Within HSE06 on r2SCAN geometries, an In atom (neighbours O at 2.10, 2.10, 2.22, 2.23, 2.23 and 2.24 Å; nearest metal Ga at 3.02 Å; 5.2 Å from the defect) at an O vacancy holding one H (charge 0; as H on metal; the missing O was bonded to 1 In, 1 Ga and 1 Zn; nearest metals In at 2.1 Å, Zn at 2.1 Å, Ga at 3.0 Å, Ga at 3.5 Å and Zn at 3.7 Å) in a-InGaZnO4 at a low density of 4.75 g/cm³ (remark: a learned potential made the glass; this form is never the stable one in HSE06) is found to have a spin-up minus spin-down s-electron count in the atomic PAW sphere of 0.002 electrons, a np↑ − np↓ within the atomic PAW sphere of 0.002 electrons and a d-projected spin population within the atomic PAW sphere of 0.001 electrons.

A Ga atom (neighbours O at 1.80, 1.84, 1.85 and 1.89 Å; nearest metal Ga at 2.95 Å; 4.45 Å from the defect) at an O vacancy (charge +1; the missing O was bonded to 2 Ga and 1 Zn; nearest metals Ga at 1.6 Å, Zn at 1.8 Å, Ga at 3.1 Å, Zn at 3.3 Å and Ga at 3.5 Å) in amorphous ternary oxide containing gallium and zinc in a mole ratio of 2 to 1 was studied in DFT-r2SCAN (remark: a learned potential made the glass; this form is never the stable one in HSE06), where its spin-up minus spin-down s-electron count in the atomic PAW sphere equals 0.004 electrons, its np↑ − np↓ within the atomic PAW sphere equals 0.004 electrons and its d-projected spin population within the atomic PAW sphere equals 0.001 electrons.